Compound & Symmetry & Theory & Enthalpy of formation [eV per atom] \\
\hline
Ag1 Al2 Y1 Zn1 & I4mm & HSE06 & -0.39 \\
Mg2 Pt1 Sr1 & R3m & r²SCAN+SOC & -0.52 \\